{"compound": "L12 NbRu3", "method": "r²SCAN+D3(BJ)", "volume [Å³/atom]": 14}